Simulation summary

Task: estimate the r2SCAN result for interstitial H (charge 0; as H on metal; nearest metals Zn at 1.7 Å, In at 1.9 Å, Ga at 2.8 Å, Zn at 2.8 Å and In at 2.9 Å) in amorphous InGaZnO4 (remark: not checked against measurements; a learned potential made the glass; the structure isn't a minimum in HSE06; this form is never the stable one in HSE06).
Answer: root-mean-square width of the entire electron spin resonance spectrum arising from indium, gallium and hydrogen hyperfine interactions 15.4 mT, second-moment width √M_2 of the full In, Ga and H ESR hyperfine envelope omitting the nucleus with the largest share of M_2 11.1 mT and spin PR (fraction of the ~170-atom supercell) 0.068